MgWN2 in P63/mmc, hexagonal, biaxially strained by +1% in the (0001) plane by MN12-L → calculated Eg (direct) 2.015 eV
C8H10N2O3 in Cc, monoclinic, at 8 gigapascals by r²SCAN+D4 → calculated Eg (direct) 2.395 eV
C5FeO5 in C2/c, monoclinic, at 4.5 gigapascals by DD-r²SCANH → calculated Eg (direct) 6.224 eV
YHfTaO6 in P-31c, trigonal by PBE0 → calculated Eg (direct) 6.595 eV
Pb3SnSe4 in I4/mmm, tetragonal by HSE06 → calculated Eg (direct) 0.192 eV
Ba2SeH2 in I4/mmm, tetragonal, +1.6% strain along the [100] axis, no transverse cell relaxation by PBEsol → calculated Eg (direct) 1.995 eV
LiBa4Bi3O12 in Im-3m, cubic by B3PW91 → calculated Eg (direct) 2.398 eV
PF3 in Ama2, orthorhombic, at 4 gigapascals by HSE06+D3 → calculated Eg (direct) 7.441 eV
Zn2Sb2O7 in C2/m, monoclinic, +2.4% uniaxial strain parallel to [001] by AK13 → calculated Eg (direct) 2.932 eV
MgSiO3 post-perovskite, +2.4% uniaxial strain parallel to [100] by DD-RSH-CAM → calculated Eg (direct) 8.635 eV; vs measured: unstrained MgSiO3 (enstatite, Pbca): band gap = 8.8 eV (300 K, normal-incidence specular reflectance)
Sr2TaNO3 in Immm, orthorhombic, biaxially strained by -1.5% in the (001) plane by RS-DDH → calculated Eg (direct) 1.764 eV
MgIn2SnO6 in P-3m1, trigonal by HSE06+D3 → calculated Eg (direct) 1.533 eV, median optical transition energy 9.641 eV
C2H7N3O2 in P-1, +2.4% biaxial strain in the (010) plane, other dimensions held by HSE06+D3 → calculated Eg (direct) 5.328 eV, E_strain 0.455 meV/atom, mean in-plane normal stress in the tension-positive convention 0.970 GPa
Zn3CdGa2N2O4 in P1, triclinic, +1.5% strain along the [100] axis, no transverse cell relaxation by HSE06 → calculated Eg (direct) 2.119 eV
orthorhombic AgCNS in Pnnm, +2% uniaxial strain along [001] by GW (G0W0@r²SCAN) → calculated Eg (direct) 3.868 eV
YScO4 in Cm, +0.5% biaxial strain in the (001) plane by DD-r²SCANH → calculated Eg (direct) 6.343 eV